Simulation summary

(10-10) MgZn2-type HfAl2 surface, film thickness 9.0 Å
functional: PBEsol
specific surface energy: 1.87 J m⁻²

3C-SiC (F-43m), (110) surface, 6.2 Å film, hydrogen-capped
functional: PBE+D3(BJ)
ionization energy: 5.16 eV

(001) orthorhombic Mg2ZnO3 surface (Immm, #71), film thickness 18.1 Å
functional: PET-OMAD-S (machine-learned potential)
specific surface energy: 2.16 J m⁻²

triclinic YScGeSiO7 (P1, #1)
functional: SevenNet-0 (machine-learned potential)
bulk elastic modulus: 129 GPa

(010) monoclinic CdTaVO6 surface (Cm, #8), film thickness 7.4 Å
functional: PBE
calculated lowest direct bandgap: 2.442 eV

B2O3 (R-3c), sheet, 1 layer
functional: r²SCAN+rVV10
hole effective mass (harmonic mean over directions): 1.223 m₀

(11-20) rhombohedral ordered Mg0.5Zn0.5Te surface (R3m, #160), film thickness 4.4 Å
functional: HSE06@PBE
ionization energy: 6.16 eV

hcp Ag (P63/mmc), (10-10) surface, 14.9 Å film
functional: SCC-DFTB (tight binding)
specific surface energy: 1.10 J m⁻²
measured: Ag (Fm-3m): mean surface energy 1.14 J/m² (crystal-vapour)

orthorhombic ordered Ga0.8Al0.2P0.2As0.8 (Imm2, #44)
functional: PBEsol
wavenumber of the lowest-lying optical phonon at the Brillouin zone centre (negative if imaginary): 63.01 cm⁻¹

La2B4O8BrCl (P1)
functional: PBEsol+D3
E_f: -2.93 eV atom⁻¹

ordered Sc2S1.5Se1.5, isolated sheet
functional: WC
electron affinity (EA): 5.01 eV

FeRu (P4/mmm)
functional: MACE-MPA-0 (machine-learned potential)
atomic volume: 12.6 Å^3/atom

Mo2WO9 (P-3m1)
functional: PET-OMAD-S (machine-learned potential)
remark: doubtful: the cell and its end members may not have kept one structure
mixing enthalpy with respect to Pm-3m WO3 and Pm-3m MoO3: 1.141 meV per atom

rock-salt InN (Fm-3m, #225)
functional: PBE
remark: doubtful
Hill-averaged shear modulus GH: 89.05 GPa
polycrystalline Young's modulus (Hill): 225.0 GPa
elastic stiffness c11: 243.8 GPa
elastic stiffness c12: 115.8 GPa
elastic stiffness c44: 111.1 GPa
VRH Poisson's ratio: 0.263

(11-20) trigonal TiNbCN surface (P3m1, #156), film thickness 8.9 Å
functional: PBE
electron affinity (EA): 3.55 eV

PtNi3Al4 (P4/mmm), (110) surface, 6.1 Å film
functional: r²SCAN+rVV10
remark: doubtful: it includes the strain energy of another functional's geometry
specific surface energy: 1.82 J m⁻²